First-principles data

r2SCAN+rVV10 run on RbPrS2 in R-3m finished: E_f = -2.12 eV per atom